Calculations on GeSb2Se2Te2 [R3m] with SCAN yield a reciprocal of the direction-averaged inverse hole effective mass of 0.928 m_0.

Calculations on SrPbTiSnO6 [R3m] with PBE (remark: doubtful) yield a reciprocal of the direction-averaged inverse hole effective mass of 1.353 m_0.

Calculations on ScBSO2 [Cc] with PBE (remark: doubtful) yield a reciprocal of the direction-averaged inverse hole effective mass of 1.892 m_0.

Calculations on a 2D sheet of Mg2ZnCl6 [C2/m] (1 layer thick) with PBE+D3(BJ) yield a reciprocal of the direction-averaged inverse hole effective mass of 1.407 m_0.

Calculations on a sheet of ZrSn2S6 [C2/m] (2 layers) with rev-vdW-DF2 yield a reciprocal of the direction-averaged inverse hole effective mass of 0.391 m_0.

With PW91, we obtain for Sr6AlGaN6 [P-6] a reciprocal of the direction-averaged inverse hole effective mass of 1.465 m_0.

With PBE, we obtain for Cd2Zn2SeS3 [Fmm2] a reciprocal of the direction-averaged inverse hole effective mass of 0.301 m_0 and an enthalpy of mixing ΔH_mix from the P-4m2 end members CdZnS2 and CdZnSe2 of 4.388 meV per atom.

Calculations on TaNb2N5 [Cmc21] with PBE yield a reciprocal of the direction-averaged inverse hole effective mass of 0.550 m_0.

Calculations on Co2SbAsSe2 [P21] with PBEsol yield a reciprocal of the direction-averaged inverse hole effective mass of 0.419 m_0, a VRH shear modulus G of 90.85 GPa, an E_VRH of 221.8 GPa, a Poisson's ratio (Hill) of 0.221 and a polycrystalline P-wave velocity of 5.631 km/s.

Calculations on InAl4P3As2 [Cm] with PBE+D4 (remark: doubtful) yield a reciprocal of the direction-averaged inverse hole effective mass of 0.435 m_0.

With rev-vdW-DF2, we obtain for a 2D sheet of W2SSe2Te [Cm] (1 layer thick) a reciprocal of the direction-averaged inverse hole effective mass of 0.519 m_0.

Calculations on MgZn2HgTe4 [I-42m] with PBE yield a reciprocal of the direction-averaged inverse hole effective mass of 0.201 m_0.